Relaxed structures from a DFT study of Ga on Si's site near the interface of Si3N4 on the polar faces of GaN

They can include metastable forms and reference structures, such as a clean host or a free molecule. Learned potentials proposed many of the starting structures, and made any amorphous part.

A periodic cell (Ga76H21N146Si49, charge +1), relaxed in r2SCAN:
292
Lattice="11.4786 0 0 -0.4415 11.4701 0 -0.2932 -0.2245 23.9293" pbc="T T T"
H 7.186 10.343 0.046
N 10.171 1.242 0.473
N -0.009 6.611 0.578
N 9.146 4.408 0.688
N 6.987 1.98 0.806
N 6.12 5.014 0.768
N 2.163 8.862 0.831
N 10.539 9.639 0.784
N 4.322 11.119 0.845
N 1.692 0.446 0.873
N 3.824 2.739 0.877
N 0.738 3.571 0.87
N 3.038 5.785 0.882
N 8.292 7.369 0.938
N 5.254 8.097 0.889
N 7.416 10.422 1.027
Ga 8.732 2.506 1.265
Ga 9.234 10.978 1.321
Ga 0.394 1.686 1.391
Ga 5.691 3.195 1.411
Ga 10.912 4.871 1.441
Ga 4.742 6.283 1.418
Ga 1.755 7.04 1.365
Ga 10.116 7.852 1.364
Ga 0.837 10.183 1.387
Ga 6.545 0.298 1.493
Ga 3.381 0.923 1.485
Ga 2.559 4.094 1.489
Ga 7.832 5.578 1.472
Ga 3.911 9.351 1.5
Ga 6.991 8.632 1.56
N 8.796 2.509 3.277
N 1.686 7.094 3.346
N 10.103 7.853 3.317
N 9.222 10.942 3.298
N 6.54 0.209 3.429
N 3.473 0.957 3.423
N 0.358 1.742 3.353
N 5.655 3.27 3.37
N 2.564 4.013 3.42
N 10.956 4.833 3.353
N 7.871 5.556 3.386
N 4.807 6.324 3.38
N 3.908 9.37 3.415
N 0.816 10.13 3.356
N 6.999 8.62 3.462
Ga 1.683 0.453 3.998
Ga 10.088 1.239 3.997
Ga 7.014 2.01 3.973
Ga 3.904 2.746 4.032
Ga 0.797 3.514 4.006
Ga 9.202 4.27 3.992
Ga 6.099 5.037 4.02
Ga 3.02 5.816 3.987
Ga -0.058 6.604 4.015
Ga 8.348 7.341 4.016
Ga 2.121 8.866 4.016
Ga 10.531 9.653 3.973
Ga 7.462 10.431 4.01
Ga 5.229 8.09 4.055
Ga 4.347 11.163 4.06
N 7.015 1.993 5.938
N 9.218 4.273 5.936
N 3.027 5.803 5.944
N 10.535 9.648 5.927
N 1.694 0.456 5.961
N 10.098 1.224 5.956
N 3.91 2.746 5.977
N 0.814 3.508 5.954
N 6.12 5.033 5.957
N -0.062 6.579 5.957
N 8.349 7.343 5.952
N 5.235 8.095 5.986
N 2.136 8.873 5.96
N 7.464 10.416 5.957
N 4.351 11.162 5.998
Ga 6.57 0.211 6.591
Ga 3.455 0.967 6.613
Ga 0.385 1.73 6.618
Ga 8.771 2.492 6.589
Ga 5.68 3.246 6.592
Ga 2.581 4.021 6.594
Ga 10.983 4.784 6.584
Ga 7.89 5.553 6.558
Ga 4.791 6.298 6.587
Ga 1.717 7.082 6.58
Ga 10.109 7.878 6.586
Ga 7.015 8.626 6.565
Ga 3.903 9.372 6.596
Ga 0.814 10.148 6.607
Ga 9.225 10.911 6.604
N 8.776 2.492 8.541
N 5.68 3.233 8.543
N 11.003 4.776 8.533
N 7.895 5.559 8.492
N 4.804 6.279 8.53
N 1.728 7.075 8.518
N 10.123 7.899 8.53
N 7.02 8.626 8.505
N 3.911 9.355 8.533
N 6.566 0.196 8.551
N 3.461 0.965 8.563
N 0.403 1.721 8.586
N 2.587 4.006 8.551
N 0.829 10.14 8.57
N 9.231 10.906 8.562
Ga 9.218 4.296 9.124
Ga 6.147 5.013 9.145
Ga -0.049 6.587 9.106
Ga 8.353 7.346 9.103
Ga 5.258 8.075 9.099
Ga 10.106 1.221 9.186
Ga 7.011 1.978 9.181
Ga 3.911 2.743 9.209
Ga 0.843 3.503 9.231
Ga 3.03 5.787 9.169
Ga 2.149 8.85 9.178
Ga 7.46 10.397 9.171
Ga 4.337 11.144 9.152
Ga 1.723 0.433 9.254
Ga 10.56 9.669 9.261
N -0.06 6.608 11.02
N 8.374 7.361 11.016
N 5.287 8.034 11.026
N 10.096 1.231 11.129
N 9.216 4.333 11.051
N 6.168 4.98 11.099
N 3.029 5.778 11.114
N 2.174 8.811 11.128
N 7.452 10.398 11.141
N 4.306 11.1 11.087
N 1.739 0.406 11.223
N 7.021 1.964 11.154
N 3.917 2.745 11.168
N 0.841 3.504 11.238
N 10.576 9.723 11.291
Ga 10.978 4.85 11.646
Ga 6.498 0.16 11.698
Ga 8.808 2.554 11.686
Ga 5.689 3.216 11.749
Ga 7.896 5.619 11.715
Ga 4.819 6.253 11.656
Ga 1.677 7.023 11.719
Ga 10.116 7.881 11.711
Ga 7.036 8.583 11.658
Ga 3.971 9.28 11.653
Ga 0.385 1.679 11.834
Ga 9.159 10.985 11.845
Ga 3.499 0.946 11.856
Ga 2.615 4.034 11.899
Ga 0.953 10.082 11.948
H 3.655 1.078 13.428
H 0.318 1.41 13.386
N 6.147 0.057 13.542
N 9.051 2.928 13.534
N 7.049 8.284 13.545
N 10.831 5.18 13.595
N 8.12 5.765 13.644
N 5.025 6.117 13.559
N 1.405 7.076 13.633
N 10.038 7.802 13.611
N 4.138 8.717 13.611
N 2.94 4.245 13.792
N 9.098 -0.019 13.902
N 5.598 3.164 13.899
N 1.607 9.746 13.88
H 0.018 4.503 13.992
H 4.301 9.668 13.982
H 6.563 3.461 14.097
Si 9.192 4.552 14.077
Si 8.447 7.424 14.146
Si 5.562 7.627 14.13
Si 4.543 4.666 14.308
Si -0.19 6.817 14.255
Si 2.469 8.252 14.265
H 0.434 2.55 14.433
H 9.375 10.931 14.461
Si 5.729 1.393 14.602
Si 7.029 11.199 14.573
Si 8.932 1.693 14.692
N 0.554 3.279 15.14
Si 0.971 10.446 15.243
N 7.357 1.401 15.264
Si 2.145 3.856 15.261
N 1.671 0.643 15.646
N 9.225 4.267 15.739
N 10.738 10.578 15.688
N 3.064 7.606 15.763
N 5.794 7.713 15.846
N 8.526 7.911 15.848
N 4.787 0.555 15.916
N 10.15 1.751 15.941
N 6.7 10.24 15.911
N 3.323 2.792 15.958
N 4.556 4.989 16.028
N -0.379 6.794 16.024
Si 10.629 3.389 16.177
Si -0.052 0.71 16.321
N 1.817 5.195 16.347
Si 3.172 1.174 16.351
H 9.056 5.044 16.365
Si 7.115 8.658 16.443
Si 3.239 6.06 16.537
Si 4.406 8.136 16.663
N 1.48 9.865 16.809
Si 9.834 7.612 16.914
Si 5.404 10.944 16.893
H 6.334 2.281 17.083
Si 4.402 3.573 17.058
Si 0.425 5.714 17.191
Si -0.155 10.119 17.316
N 4.413 9.619 17.409
N 11.033 4.178 17.616
N 5.605 2.534 17.753
H 6.734 6.121 17.834
N 0.009 0.268 18.034
N 2.706 1.323 17.993
N 3.861 6.793 18.026
N 10.43 8.899 17.995
N 9.341 6.452 18.08
N 6.9 0.222 18.176
N 7.18 8.873 18.159
N 3.384 4.086 18.342
H 2.182 0.549 18.381
H 8.773 2.014 18.559
N 0.549 6.694 18.646
Si 7.849 6.041 18.792
Ga 3.556 8.717 18.878
Si 7.464 10.463 18.888
Si 2.644 2.7 19.022
Si 9.967 3.861 19.02
Si 5.911 1.344 19.133
N 9.641 2.164 19.071
N 8.263 4.437 19.283
Si 3.879 5.44 19.311
Si 10.452 0.692 19.421
Si 10.492 6.484 19.38
N 9.08 10.699 19.479
Si 6.503 8.286 19.703
Si 10.165 9.3 19.707
N 1.959 8.748 19.757
N 4.983 0.012 19.952
N 1.209 2.947 19.971
N 5.34 4.771 20.09
N 10.806 4.927 20.081
Si 1.499 7.153 20.115
N 7.406 6.935 20.247
N 4.865 8.384 20.152
N 3.729 2.291 20.251
N 2.395 5.67 20.265
N 9.861 7.758 20.325
N 6.404 2.426 20.417
Si 7.048 4.029 20.398
N 6.781 9.908 20.357
N 2.113 0.281 20.583
Si 0.98 4.556 20.619
Si 1.661 10.042 20.85
Si 3.746 0.695 20.883
Si 4.896 3.271 20.856
N -0.099 9.863 20.854
Si 4.945 9.98 20.868
Si 1.119 1.573 21.109
N 10.982 0.955 21.167
H -0.491 10.701 21.295
Si 8.647 7.389 21.485
H 0.142 8.189 21.632
N 0.619 7.284 21.676
N 3.198 10.028 21.798
Si 7.352 10.16 21.968
N 7.309 4.32 22.141
N 8.404 0.334 22.185
N 0.678 4.79 22.331
N 9.471 6.019 22.382
N 8.223 8.765 22.362
H 7.591 0.854 22.537
N 4.11 1 22.537
Si 9.814 1.282 22.531
N 10.079 3.034 22.549
N 4.509 3.662 22.471
H 5.461 6.151 22.531
N 5.623 10.293 22.467
N 1.656 2.303 22.582
Si -0.253 6.19 22.709
Si 8.909 4.389 22.838
Si 5.763 4.768 22.951
Si 4.108 10.904 23.044
Si 3.409 2.44 23.09
Si 0.339 3.333 23.085
H 1.937 8.633 23.74
H 10.17 9.391 23.692
H 4.993 7.917 23.798
H 7.953 7.293 23.856

A periodic cell (Ga76H21N146Si49, charge +1), relaxed in r2SCAN:
292
Lattice="11.4786 0 0 -0.4415 11.4701 0 -0.2932 -0.2245 23.9293" pbc="T T T"
H 7.22 10.324 0.052
N 10.162 1.23 0.46
N 0.026 6.607 0.532
N 9.17 4.408 0.702
N 1.693 0.428 0.846
N 6.998 1.967 0.797
N 3.856 2.701 0.84
N 0.756 3.563 0.848
N 6.101 4.974 0.757
N 10.539 9.632 0.787
N 3.051 5.771 0.851
N 8.292 7.353 0.928
N 5.254 8.081 0.923
N 2.164 8.851 0.874
N 4.314 11.116 0.888
N 7.411 10.411 1.037
Ga 8.734 2.505 1.275
Ga 10.126 7.832 1.34
Ga 9.232 10.964 1.327
Ga 0.406 1.673 1.372
Ga 5.699 3.166 1.428
Ga 10.944 4.873 1.429
Ga 4.734 6.266 1.427
Ga 1.775 7.023 1.362
Ga 0.841 10.176 1.403
Ga 6.542 0.29 1.501
Ga 3.36 0.909 1.509
Ga 2.585 4.083 1.461
Ga 7.824 5.566 1.458
Ga 3.906 9.331 1.544
Ga 6.993 8.614 1.573
N 0.349 1.74 3.34
N 8.789 2.506 3.279
N 10.958 4.83 3.343
N 10.099 7.843 3.303
N 9.214 10.937 3.301
N 6.534 0.206 3.435
N 3.463 0.954 3.438
N 5.65 3.26 3.377
N 2.566 4 3.4
N 7.86 5.548 3.376
N 4.805 6.315 3.39
N 1.683 7.083 3.35
N 3.905 9.364 3.45
N 0.806 10.125 3.372
N 6.996 8.614 3.473
Ga 1.668 0.449 4.003
Ga 10.084 1.236 3.994
Ga 7.009 2.003 3.986
Ga 3.895 2.743 4.04
Ga 0.797 3.511 3.995
Ga 9.2 4.272 3.985
Ga 6.093 5.032 4.027
Ga 3.014 5.804 3.985
Ga -0.062 6.601 4.013
Ga 8.344 7.332 4.013
Ga 2.11 8.856 4.026
Ga 10.521 9.642 3.973
Ga 7.453 10.426 4.019
Ga 5.226 8.079 4.07
Ga 4.34 11.161 4.072
N 6.998 1.992 5.947
N 0.799 3.515 5.947
N 9.202 4.277 5.934
N 3.011 5.802 5.945
N 10.512 9.644 5.93
N 1.675 0.461 5.964
N 10.08 1.226 5.953
N 3.894 2.75 5.983
N 6.105 5.033 5.965
N -0.082 6.581 5.957
N 8.331 7.34 5.953
N 5.22 8.092 5.998
N 2.118 8.872 5.97
N 7.444 10.414 5.965
N 4.337 11.164 6.007
Ga 6.553 0.21 6.604
Ga 3.439 0.97 6.612
Ga 0.365 1.738 6.612
Ga 8.755 2.497 6.589
Ga 5.663 3.248 6.601
Ga 2.563 4.024 6.598
Ga 10.966 4.788 6.586
Ga 7.873 5.554 6.567
Ga 4.772 6.297 6.598
Ga 1.696 7.079 6.58
Ga 10.086 7.874 6.592
Ga 6.998 8.622 6.575
Ga 3.886 9.372 6.6
Ga 0.792 10.15 6.602
Ga 9.205 10.913 6.604
N 8.749 2.501 8.541
N 10.973 4.788 8.54
N 7.866 5.566 8.506
N 4.774 6.288 8.543
N 1.694 7.077 8.519
N 10.083 7.899 8.54
N 6.989 8.627 8.518
N 3.885 9.362 8.536
N 6.542 0.199 8.565
N 3.441 0.974 8.56
N 0.371 1.739 8.577
N 5.657 3.241 8.551
N 2.562 4.017 8.556
N 0.796 10.15 8.565
N 9.198 10.913 8.562
Ga 9.189 4.303 9.132
Ga -0.081 6.599 9.121
Ga 8.314 7.352 9.13
Ga 5.225 8.085 9.119
Ga 1.694 0.455 9.229
Ga 10.078 1.229 9.18
Ga 6.987 1.984 9.186
Ga 3.885 2.752 9.21
Ga 0.817 3.517 9.234
Ga 6.115 5.022 9.157
Ga 2.998 5.799 9.182
Ga 2.119 8.854 9.162
Ga 10.525 9.672 9.248
Ga 7.432 10.394 9.182
Ga 4.308 11.149 9.159
N -0.107 6.634 11.042
N 10.063 1.239 11.123
N 9.178 4.339 11.062
N 6.122 4.995 11.114
N 2.986 5.804 11.13
N 8.31 7.37 11.053
N 5.233 8.055 11.053
N 2.124 8.825 11.102
N 4.273 11.107 11.098
N 1.704 0.449 11.185
N 6.992 1.972 11.16
N 3.886 2.761 11.167
N 0.812 3.531 11.242
N 7.419 10.388 11.157
N 10.527 9.727 11.272
Ga 10.941 4.867 11.649
Ga 6.473 0.162 11.694
Ga 8.78 2.556 11.695
Ga 7.852 5.614 11.734
Ga 4.777 6.272 11.681
Ga 1.636 7.052 11.741
Ga 10.052 7.899 11.736
Ga 6.97 8.586 11.718
Ga 3.903 9.293 11.665
Ga 3.463 0.962 11.847
Ga 0.352 1.705 11.827
Ga 5.656 3.225 11.752
Ga 9.129 10.991 11.823
Ga 2.593 4.054 11.907
Ga 0.898 10.129 11.856
H 3.645 1.086 13.414
H 0.269 1.458 13.373
N 6.179 0.059 13.543
N 9.064 2.912 13.549
N 10.784 5.214 13.593
N 4.98 6.155 13.581
N 9.918 7.824 13.646
N 6.924 8.284 13.627
N 8.057 5.729 13.67
N 1.335 7.162 13.665
N 3.994 8.719 13.656
N 1.538 9.901 13.715
N 2.951 4.285 13.788
N 9.103 -0.04 13.926
N 5.608 3.178 13.89
H -0.006 4.56 13.995
H 4.184 9.655 14.048
H 6.571 3.492 14.071
Si 9.17 4.543 14.094
Si -0.269 6.859 14.247
Si 8.326 7.394 14.184
Si 5.397 7.669 14.207
Si 4.535 4.712 14.328
Si 2.289 8.429 14.273
H 0.499 2.63 14.419
H 9.374 10.875 14.432
Si 5.757 1.408 14.569
Si 7.03 11.174 14.604
Si 8.966 1.674 14.706
N 0.582 3.375 15.117
Si 0.995 10.587 15.097
N 7.383 1.389 15.284
Si 2.181 3.926 15.257
N 1.623 0.735 15.578
N 10.822 10.527 15.702
N 9.238 4.231 15.757
N 4.802 0.605 15.869
N 3.332 2.754 15.892
N 5.411 7.832 15.92
N 8.339 7.811 15.909
N 10.213 1.734 15.964
N -0.422 6.823 16
N 2.458 8.447 16.038
N 6.687 10.25 15.976
N 4.659 4.926 16.051
Si 10.687 3.407 16.169
Si 0.004 0.665 16.288
Si 3.148 1.151 16.289
H 9.068 5.003 16.391
N 1.952 5.301 16.376
Si 6.893 8.598 16.479
N 1.598 9.598 16.493
H 6.653 2.364 16.855
Si 4.58 3.434 16.883
Si 9.748 7.582 16.894
Si 4.031 8.216 16.924
Si 5.372 11.002 16.886
Si 0.501 5.808 17.143
Si 3.423 5.427 17.219
Si -0.021 9.862 17.181
N 5.948 2.69 17.528
N 4.324 9.788 17.462
N -0.356 4.224 17.583
H 6.851 6.037 17.804
N 10.373 8.894 17.942
N 2.885 0.994 17.982
N 0.233 0.169 18.058
N 9.436 6.426 18.091
N 3.885 6.823 18.075
H 1.21 0.525 18.244
H 9.095 2.054 18.248
N 3.553 3.952 18.19
N 6.999 8.835 18.182
N 6.731 0.264 18.3
N 0.633 6.791 18.588
Ga 2.996 10.436 18.59
Si 7.956 6.02 18.78
Si 2.882 2.519 18.87
Si 6.062 1.739 18.961
N 9.802 2.176 18.975
Si 10.117 3.901 19.022
Si 7.318 10.431 18.951
N 8.436 4.473 19.365
Si 10.612 6.507 19.391
N 9.015 10.738 19.371
Si 10.439 0.677 19.471
Si 10.11 9.319 19.649
N 2.03 8.979 19.671
Si 4.227 6.277 19.802
Si 6.474 8.185 19.763
N 4.271 2.02 19.859
N 1.61 2.948 20.009
N -0.438 4.929 20.041
Si 1.599 7.332 19.964
N 5.417 4.905 20.133
N 4.196 10.774 20.07
N 7.471 6.861 20.229
N 2.562 5.877 20.284
N 9.874 7.774 20.298
N 6.581 2.596 20.351
N 4.862 7.852 20.362
N 6.771 9.743 20.377
Si 7.174 4.202 20.471
Si 1.246 4.627 20.599
N 2.187 0.273 20.672
Si 4.995 3.336 20.731
Si 3.89 0.583 20.81
N -0.175 9.916 20.824
Si 1.582 10.019 20.974
N 11.007 1.012 21.135
Si 1.196 1.582 21.114
Si 4.424 9.404 21.108
H -0.587 10.712 21.308
Si 8.685 7.357 21.478
H 0.082 8.169 21.544
N 0.657 7.326 21.559
Si 7.215 10.025 21.976
N 8.353 0.238 22.192
N 7.341 4.387 22.209
N 2.931 9.676 22.156
N 4.503 3.568 22.349
N 0.806 4.788 22.304
N 9.56 5.994 22.333
N 8.167 8.673 22.395
H 7.561 0.791 22.548
N 4.175 0.891 22.464
Si 9.776 1.262 22.547
N 10.099 3.032 22.541
N 5.442 9.991 22.475
N 1.694 2.273 22.597
H 5.359 6.092 22.551
Si -0.155 6.192 22.641
Si 8.96 4.403 22.867
Si 5.737 4.725 22.947
Si 3.448 2.344 23.062
Si 0.387 3.34 23.061
Si 4.016 10.771 23.104
H 10.185 9.394 23.695
H 7.939 7.325 23.848
H 4.991 7.934 23.835
H 1.986 8.672 23.784

A periodic cell (Ga76H21N146Si49, net moment 1 μB), relaxed in r2SCAN:
292
Lattice="11.4786 0 0 -0.4415 11.4701 0 -0.2932 -0.2245 23.9293" pbc="T T T"
H 7.208 10.352 0.039
N 10.16 1.236 0.463
N 0.004 6.621 0.551
N 9.152 4.407 0.679
N 1.688 0.441 0.849
N 6.986 1.98 0.807
N 6.123 5.011 0.76
N 2.164 8.866 0.835
N 10.538 9.641 0.782
N 4.317 11.122 0.85
N 3.819 2.736 0.873
N 0.737 3.569 0.858
N 3.042 5.785 0.858
N 8.296 7.37 0.931
N 5.254 8.097 0.889
N 7.412 10.422 1.025
Ga 8.732 2.507 1.258
Ga 10.124 7.849 1.35
Ga 9.232 10.978 1.32
Ga 0.398 1.679 1.375
Ga 5.685 3.194 1.405
Ga 10.92 4.877 1.424
Ga 4.736 6.279 1.41
Ga 1.766 7.036 1.355
Ga 0.839 10.191 1.389
Ga 6.54 0.298 1.49
Ga 3.364 0.922 1.485
Ga 2.56 4.104 1.479
Ga 7.835 5.577 1.46
Ga 3.911 9.351 1.503
Ga 6.991 8.629 1.555
N 0.356 1.744 3.346
N 8.796 2.51 3.274
N 10.959 4.837 3.342
N 1.688 7.096 3.344
N 10.105 7.854 3.309
N 9.223 10.942 3.299
N 6.539 0.209 3.428
N 3.472 0.958 3.425
N 5.654 3.271 3.368
N 2.564 4.013 3.415
N 7.873 5.558 3.379
N 4.81 6.326 3.379
N 3.909 9.371 3.418
N 0.816 10.13 3.361
N 7.001 8.621 3.46
Ga 1.681 0.455 3.997
Ga 10.091 1.241 3.994
Ga 7.014 2.012 3.969
Ga 3.901 2.748 4.03
Ga 0.797 3.515 3.999
Ga 9.206 4.274 3.983
Ga 6.1 5.04 4.015
Ga 3.021 5.817 3.981
Ga -0.054 6.607 4.011
Ga 8.351 7.342 4.011
Ga 2.121 8.866 4.018
Ga 10.533 9.652 3.974
Ga 7.462 10.432 4.011
Ga 5.231 8.09 4.055
Ga 4.346 11.165 4.062
N 7.015 1.995 5.935
N 9.22 4.277 5.931
N 3.028 5.808 5.942
N 10.537 9.649 5.931
N 1.694 0.458 5.963
N 10.099 1.225 5.956
N 3.91 2.748 5.978
N 0.814 3.511 5.951
N 6.122 5.037 5.955
N -0.06 6.584 5.957
N 8.351 7.346 5.95
N 5.236 8.098 5.987
N 2.137 8.877 5.964
N 7.465 10.417 5.958
N 4.352 11.163 6.001
Ga 6.571 0.212 6.595
Ga 3.454 0.969 6.617
Ga 0.387 1.732 6.621
Ga 8.772 2.496 6.585
Ga 5.681 3.25 6.59
Ga 2.582 4.026 6.593
Ga 10.985 4.789 6.584
Ga 7.891 5.556 6.558
Ga 4.792 6.301 6.59
Ga 1.719 7.087 6.585
Ga 10.111 7.88 6.593
Ga 7.016 8.627 6.569
Ga 3.903 9.373 6.604
Ga 0.817 10.151 6.615
Ga 9.227 10.912 6.608
N 8.777 2.497 8.535
N 5.683 3.238 8.539
N 2.589 4.014 8.55
N 11.005 4.784 8.532
N 7.896 5.565 8.493
N 4.805 6.285 8.532
N 1.731 7.084 8.524
N 10.125 7.904 8.54
N 7.019 8.628 8.508
N 3.91 9.357 8.54
N 6.568 0.196 8.554
N 3.461 0.966 8.568
N 0.406 1.723 8.589
N 0.833 10.144 8.581
N 9.234 10.906 8.566
Ga 9.22 4.301 9.124
Ga 6.147 5.019 9.149
Ga -0.043 6.594 9.119
Ga 8.353 7.352 9.114
Ga 5.257 8.08 9.114
Ga 10.105 1.224 9.187
Ga 7.012 1.981 9.179
Ga 3.912 2.748 9.207
Ga 0.845 3.508 9.232
Ga 3.031 5.795 9.18
Ga 2.152 8.856 9.205
Ga 7.462 10.396 9.181
Ga 4.337 11.144 9.162
Ga 1.725 0.436 9.274
Ga 10.567 9.675 9.279
N 9.218 4.338 11.047
N -0.048 6.618 11.033
N 8.372 7.37 11.027
N 5.285 8.042 11.04
N 10.091 1.234 11.123
N 7.021 1.966 11.147
N 6.166 4.986 11.1
N 3.031 5.789 11.121
N 7.456 10.394 11.149
N 4.306 11.098 11.094
N 1.744 0.411 11.249
N 3.918 2.751 11.159
N 0.841 3.512 11.23
N 2.178 8.82 11.157
N 10.588 9.732 11.312
Ga 6.501 0.16 11.697
Ga 8.806 2.558 11.686
Ga 5.689 3.218 11.749
Ga 10.98 4.858 11.651
Ga 7.896 5.621 11.718
Ga 4.822 6.261 11.678
Ga 10.12 7.888 11.721
Ga 7.029 8.582 11.69
Ga 3.974 9.282 11.7
Ga 0.378 1.69 11.841
Ga 1.687 7.031 11.761
Ga 3.509 0.957 11.861
Ga 2.615 4.04 11.896
Ga 9.161 10.991 11.855
Ga 0.972 10.088 12.008
H 3.719 1.106 13.43
H 0.259 1.45 13.378
N 6.147 0.045 13.535
N 9.027 2.933 13.532
N 10.825 5.187 13.589
N 8.115 5.762 13.64
N 5.028 6.115 13.573
N 10.035 7.804 13.615
N 7.033 8.274 13.576
N 1.419 7.081 13.675
N 4.143 8.701 13.653
N 2.945 4.239 13.775
N 9.089 -0.013 13.905
N 5.6 3.152 13.87
H 0.011 4.509 13.996
H 4.297 9.643 14.045
N 1.664 9.753 13.959
H 6.565 3.441 14.082
Si 9.19 4.555 14.076
Si 8.444 7.415 14.146
Si 5.545 7.617 14.192
Si 4.547 4.65 14.294
Si -0.188 6.822 14.263
H 0.438 2.568 14.428
Si 2.491 8.237 14.352
H 9.373 10.941 14.457
Si 5.694 1.379 14.583
Si 7.021 11.201 14.575
Si 8.916 1.703 14.698
N 0.547 3.317 15.116
Si 2.148 3.862 15.244
N 7.333 1.399 15.261
Si 1.006 10.49 15.295
N 1.626 0.713 15.561
N 9.224 4.268 15.738
N 10.751 10.582 15.669
N 8.524 7.891 15.843
N 4.741 0.55 15.896
N 10.153 1.762 15.923
N 3.331 2.798 15.932
N 3.106 7.602 15.861
N 5.784 7.702 15.909
N 6.685 10.232 15.906
N 4.595 4.955 16.006
N -0.386 6.782 16.021
Si 10.638 3.399 16.167
Si -0.029 0.728 16.278
Si 3.096 1.2 16.312
N 1.843 5.193 16.343
H 9.058 5.045 16.365
Si 7.114 8.644 16.423
Si 3.29 6.017 16.544
Si 9.819 7.581 16.913
Si 4.449 8.025 16.896
N 1.323 9.764 16.862
Si 5.367 10.939 16.86
Si 4.411 3.549 17.036
H 6.319 2.228 17.08
Si 0.453 5.724 17.177
Si -0.295 10.102 17.291
N 4.364 9.634 17.407
N 11.057 4.178 17.607
N 5.594 2.498 17.748
H 6.779 6.07 17.801
N -0.051 0.251 18.016
N 2.65 1.301 17.978
N 3.973 6.692 18.031
N 10.296 8.9 17.984
N 9.372 6.415 18.084
N 7.148 8.843 18.133
Ga 2.623 9.472 18.077
N 6.856 0.193 18.169
H 1.9 0.67 18.248
N 3.398 4.055 18.324
H 8.759 2.047 18.582
N 0.584 6.739 18.616
Si 7.88 5.99 18.776
Si 7.402 10.427 18.875
Si 2.637 2.684 18.996
Si 10 3.861 19.016
Si 5.88 1.315 19.129
N 9.643 2.169 19.073
N 8.283 4.397 19.282
Si 3.912 5.413 19.279
Si 10.409 0.678 19.41
Si 10.536 6.495 19.379
N 9.009 10.693 19.497
Si 6.503 8.203 19.655
N 2.107 8.787 19.723
Si 10.109 9.286 19.692
N 4.925 -0.018 19.945
N 1.209 2.936 19.962
Si 1.598 7.172 20.035
N 5.363 4.742 20.086
N 10.841 4.935 20.065
N 3.73 2.293 20.229
N 2.43 5.656 20.237
N 7.415 6.879 20.216
N 4.898 8.367 20.161
N 9.857 7.745 20.329
N 6.718 9.819 20.332
N 6.402 2.389 20.414
Si 7.057 3.994 20.388
N 2.101 0.266 20.595
Si 1.007 4.562 20.603
N -0.102 9.854 20.785
Si 3.723 0.72 20.868
Si 4.903 3.255 20.851
Si 4.776 9.928 20.857
Si 1.658 10.025 20.855
Si 1.101 1.565 21.1
N 10.964 0.931 21.157
H -0.482 10.705 21.219
Si 8.636 7.358 21.469
H 0.155 8.172 21.55
N 0.668 7.289 21.607
N 3.152 9.966 21.847
Si 7.281 10.109 21.947
N 7.317 4.299 22.133
N 8.375 0.284 22.181
N 0.694 4.788 22.317
N 8.171 8.723 22.346
N 9.488 6.008 22.366
N 5.566 10.272 22.432
H 7.569 0.812 22.535
N 4.088 0.986 22.525
Si 9.792 1.255 22.517
N 10.078 3.018 22.536
N 4.514 3.643 22.467
H 5.468 6.136 22.517
N 1.649 2.298 22.569
Si -0.223 6.199 22.667
Si 8.92 4.38 22.825
Si 5.768 4.753 22.94
Si 4.082 10.896 23.049
Si 3.398 2.432 23.085
Si 0.338 3.332 23.07
H 1.944 8.644 23.744
H 10.182 9.401 23.69
H 7.953 7.306 23.849
H 4.991 7.922 23.797
